DFT results

According to r2SCAN+D3(BJ), S5 Se5 Sn2 Ti3 in P3m1 has a V/N of 22.2 Å³/atom. According to r²SCAN, Ir1 O4 V1 in Cmmm (in the unit cell of RuIrO4) has a net magnetization of 0.11 μB/atom.